First-principles data

r2SCAN meta-GGA run on amorphous InGaZnO4, O atom (bonded to 1 In, 2 Ga and 1 Zn; 3.15 Å from the defect) at an O vacancy (charge 0; the missing O was bonded to 1 In, 1 Ga and 2 Zn; nearest metals Zn at 1.5 Å, Ga at 2.0 Å, Zn at 2.3 Å, In at 2.9 Å and Ga at 3.3 Å) (remark: not checked against measurements; a learned potential made the glass; with the core hole its sign may differ) finished: initial-state O 1s binding energy relative to the average for oxygen in the defect-free film = 0.27 eV, change in the atom's initial-state O 1s binding energy on introducing the defect = -0.18 eV